Within r²SCAN+rVV10, the reaction O-Hf(OEt)3* → O-HfH(OEt)2* + MeCH=O (β-hydride elimination; following O-H* + Hf(OEt)4 → O-Hf(OEt)3* + EtOH; the grafted Hf is bonded to one O and one OH of the surface) on silanol-terminated SiO2(101) in the α-cristobalite structure, αOH = 4.9 OH/nm² (single silanols only) (lateral cell area of 1.63 nm²) (remark: the saddle may be that of another motion) is found to have a R(Hf-H) in the transition-state geometry, new bond of 1.96 angstrom, a TS bond length of the C–H bond that is cleaved of 2.50 angstrom, a TS bond length of the Hf–O bond that is cleaved of 2.29 angstrom and a lower bound on ν‡ (imaginary mode, absolute value) of 50 cm-1.